Computed values

Ga5As2Sb3 (I-4m2) by DFT-r2SCAN → E_form -0.3 eV/atom
PbCa2NP (P4/mmm, #123) by DFT-PBEsol → E_form -0.6 eV/atom
Zr3PtS8 (P-3m1) by r2SCAN+D3(BJ) → E_form -1.5 eV/atom
Sr2AgMg (P2_1/m, #11) by WC → E_form -0.2 eV/atom
V3RuNi3Si5 (R3m, #160) by DFT-r2SCAN (remark: doubtful: it includes the strain energy of another functional's geometry) → E_form -0.3 eV/atom
NbPd9Au2 (I4/mmm, #139) by MACE-MPA-0 (machine-learned potential) → E_form -0.2 eV/atom
RuSe4 (C2/m, #12) by PET-OMat-S (machine-learned potential) → E_form -0.2 eV/atom
CsKVF2Br4 (I-4m2) by DFT-PBEsol → E_form -1.9 eV/atom
HfV5Cr2 (I4/mmm, #139) by DFT (LDA) → E_form 0.1 eV/atom
Mn3ZnC2 (P63/mmc), spins ferromagnetic by DFT (LDA) (remark: doubtful: it includes the strain energy of another functional's geometry) → E_form 0.0 eV/atom
FeCo2Pt5Ni2 (P2/m) by DFT-PBEsol → E_form -0.1 eV/atom
CrRu3Al2 (Cmmm, #65) by DFT-PBEsol → E_form -0.4 eV/atom